Simulation summary

[RPBE] Pt5ScSi in No. 123, (112) facet (remark: on (112), nearest to Pt and Sc): barrier to splitting gaseous CO2 in RPBE = 0.71 eV, barrier to splitting adsorbed CO2 in RPBE = 0.82 eV, transition-state energy for splitting CO2 in RPBE = 0.71 eV, energy of CO2's fragments side by side in RPBE = 0.36 eV
[RPBE] Pt2CuAl in I4/mmm, (112) surface (remark: on (112), C next to Pt, O to Al and Cu): barrier to splitting gaseous CO2 in RPBE = 0.78 eV, transition-state energy for splitting CO2 in RPBE = 0.78 eV